Calculated properties

Compound, System, Functional, Remark, Result
Ru(0001) with adsorbed RuCl₂(CO)₂, -, rev-vdW-DF2, -, total net Bader charge summed over the adsorbate atoms -1.10 e; adsorption-induced work function shift Δφ for a surface area of 1.02 nm² per adsorbate 0.30 eV; highest harmonic vibrational frequency of the adsorbate 1790 cm^-1
AlMeCl2 adsorbed on α-cristobalite SiO2(101) with 2.4 OSiMe3 and 2.4 OH per nm², "coverage 0.61 × 10¹⁴ cm⁻², molecular state", r2SCAN+rVV10, "distant slab atoms move, so it may depend on the cell's size; one of several forms of this termination", "q_ads (Bader, net) 0.04 e; vacuum level shift ΔE_vac due to adsorption 0.41 eV"
"GeCl4 adsorbed on hydroxylated α-Al2O3(0001), with 15.3 bridging OH per nm²", "coverage 0.73 per nm², intact", r2SCAN+rVV10, -, "q_ads (Bader, net) 0.02 e; vacuum level shift ΔE_vac due to adsorption 0.00 eV"
"NH₃ on the wurtzite ZnO (101̄0) surface, bare", "coverage 0.75 × 10¹⁴ cm⁻², molecular state", r2SCAN+rVV10, -, "q_ads (Bader, net) 0.12 e; vacuum level shift ΔE_vac due to adsorption -0.67 eV"
CH3CH(C)OH adsorbed on Co(0001), -, rev-vdW-DF2, -, total net Bader charge summed over the adsorbate atoms -0.46 e; adsorption-induced work function shift Δφ for a surface area of 0.85 nm² per adsorbate -0.08 eV; highest harmonic vibrational frequency of the adsorbate 3542 cm^-1
(CH3)3CNH adsorbed on Si-terminated tetragonal WSi2(112), -, rev-vdW-DF2, -, total net Bader charge summed over the adsorbate atoms -0.74 e; adsorption-induced work function shift Δφ for a surface area of 1.24 nm² per adsorbate -0.43 eV; highest harmonic vibrational frequency of the adsorbate 3430 cm^-1
Mo(110) with adsorbed SiH₂Br, -, rev-vdW-DF2, "some starts fell apart, so it may be short-lived", total net Bader charge summed over the adsorbate atoms -0.56 e; adsorption-induced work function shift Δφ for a surface area of 1.12 nm² per adsorbate 0.20 eV; highest harmonic vibrational frequency of the adsorbate 1475 cm^-1
Al(CH3CH(CH2)CH3)2 adsorbed on Al-terminated Al3Ti(110), -, rev-vdW-DF2, "some starts fell apart, so it may be short-lived", total net Bader charge summed over the adsorbate atoms -0.11 e; adsorption-induced work function shift Δφ for a surface area of 1.4 nm² per adsorbate -0.07 eV; highest harmonic vibrational frequency of the adsorbate 3000 cm^-1